When a W substitutional on Sb (W(Sb)) in Ca2O7Sb2 in #74 (site 4b at 0 0 0.5) is calculated with HSE06 (remark: further charges may be stable), the ε(+/0) − E_v is 3.10 eV and the E_c − ε(+/0) is 0.68 eV.
We ran HSE06 on the (100) surface of Cs3PuO4(OH)2·3H2O in C2/c (ending in half a plane of CsO over H, from the bulk band edges) and found that its E_vac − E_CBM is 2.3 eV.
We ran HSE06 on the (110) surface of BrGa3Li4O12Si3 in #218 (a half-occupied layer of Li2Br termination above O, from the bulk band edges) and found that its E_vac − E_CBM is 3.0 eV.
We ran r2SCAN on the (010) surface of MgZnO2 in Pna21 (ending in MgZnO2 over MgZnO2, pattern: 1 of 2 that end so) and found that its height of occupied surface states above the valence-band maximum (VBM) is 0.18 eV and its average surface stress (f_xx + f_yy)/2 (positive in tension) is -0.4 N/m.
We ran r²SCAN with HSE06 band edges on Mg on Ga's site in Lu5GaS9 in P-1 (in the growth that favours it most) and found that its formation energy (charge +3, Fermi level at VBM) is 0.47 eV, its formation energy (charge +2, Fermi level at VBM) is 0.98 eV, its formation energy (charge +1, Fermi level at VBM) is 1.32 eV, its formation energy (charge 0, Fermi level at VBM) is 1.44 eV and its formation energy (charge -1, Fermi level at VBM) is 2.08 eV.
We ran r2SCAN on Ca2O6RuSc in #14 and found that its heat of formation is -2.8 eV atom⁻¹.
When the (111) surface of CoCrPt2 in #123 (CoCrPt2 termination above CoCrPt2) is calculated with r2SCAN, the outward shift δz of outer Co atoms with respect to mid-slab is -0.05 Å, the outward shift δz of outer Cr atoms with respect to mid-slab is 0.04 Å and the outward shift δz of outer Pt atoms with respect to mid-slab is -0.04 Å.
We ran r²SCAN+rVV10 on NbPt2Se3 in P21/m and found that its V/N is 22 Å^3/atom.